Q: What does r2SCAN give for orthorhombic LaOS (110) in Cmce (terminated by La over S)?
A: The direction-averaged surface stress (tensile positive) is 0.1 N/m.

Task: estimate the r2SCAN result for tetragonal Cu2SrGe2 (101) in I4/mmm (terminated by half a layer of Sr over Cu).
Answer: direction-averaged surface stress (tensile positive) 0.9 N/m

Task: estimate the r²SCAN+rVV10 with HSE06 band edges result for a substitutional Nd impurity at the Mg site in tetragonal Mg2TeSe in I-42d (remark: further charges may be stable).
Answer: number of unpaired electrons outside 4f shells in charge state +1 0.00 and number of unpaired electrons outside 4f shells in charge state 0 1

Task: estimate the HSE06 result for a N vacancy in orthorhombic Be2PN3 in Cmc21 (site 8b at 0.16 0.17 0.38) (remark: further charges may be stable).
Answer: charge-state transition level (-/3-) referenced to the VBM 4.96 eV and charge-state transition level (-/3-) under the CBM 1.37 eV

Q: What does r2SCAN give for orthorhombic Ti2SrO5 (100) in Cmcm (terminated by Ti2SrO5 over Ti2SrO5, from the bulk band edges)?
A: The VBM depth below vacuum is 5.70 eV.

Task: estimate the r2SCAN result for tetragonal ZnMgO2 (101) in I-42d (terminated by half a layer of O over Mg, O and Zn, from the bulk band edges).
Answer: electron affinity χ 3.62 eV

Task: estimate the r²SCAN with HSE06 band edges result for a substitutional Sb impurity at the Ge site in tetragonal CdBeGe2P4 in I-4 (site 2b at 0 0 0.5).
Answer: unpaired-spin count for q = +1 0.00, unpaired-spin count for q = 0 1 and unpaired-spin count for q = -1 0.00

Q: What does r2SCAN give for a substitutional In impurity at the Ga site adjacent to a substitutional O impurity at the As site in zinc blende GaAs?
A: The pairing energy for (In_Ga–O_As)⁺ formed from In_Ga⁰ + O_As⁺ (energy released on pairing) is 0.34 eV.